First-principles data

formula & case & method & remark & result \\
\hline
clean Ru(0001) & reaction tBuCOOH → C5H9O2* + H* (by C-H scission; tBuCOOH = pivalic acid), cell footprint 1.01 nm² & rev-vdW-DF2//r²SCAN+rVV10 & not checked against measurements & ΔE$_r$ for forming the adsorbed products from the non-interacting reactants -0.71 eV \\
isomerization of the cyclic adsorbate cyclo[C(CH$_2$CH$_3$)(O)CHCHCHCHCH]* to ring-opened CH$_3$CH$_2$C(O)CHCHCHCHCH* on Mo(110) & - & RPBE//rev-vdW-DF2 & not checked against measurements & energy of reaction with all species adsorbed separately -0.46 eV \\